DFT results

Mg2PBr in R3m, #160, -3% biaxial strain in the (11-20) plane by SevenNet-0 (machine-learned potential) => average volume per atom 26.5 Å³/atom
Sn4Cu3Au in Pmma, #51 by DFT (PBEsol) => heat of formation -0.08 eV/atom
Cd4ZnTe5 in Imm2, -2% biaxial strain in the (001) plane by HSE06@PBE => computed minimum direct energy gap 1.419 eV [measured: Cd0.8Zn0.2Te (alloy, F-43m): optical gap 1.57 eV (300 K, transmission cut-on energy, optical transmission)]
Al2Ga3InP6 in P3m1, #156 by DFT (r2SCAN) => average electron effective mass 0.20 m_0
ZrMoN2 in P-6m2, +1% biaxial strain in the (10-10) plane by DFT (PBEsol) (remark: doubtful) => average electron speed at the Fermi level 2.525 10⁵ m/s
TlNiAlF6 in P-31c by DFT (r2SCAN) => largest local spin magnetic moment μ_spin 1.800 μ_B
monoclinic NaOH in P21/m, -2% biaxial strain in the (001) plane by PBE+D4 => ε∞ (isotropic average) 2.395, direction-averaged n(0) 1.548 [measured: unstrained NaOH (orthorhombic, Cmcm): refractive index 1.47 (at 589 nm, middle principal value)]
Ni3PSn2Cl in R3m, #160, +2% uniaxial strain along [11-20] by vdW-DF-C09 => computed energy gap 0.00 eV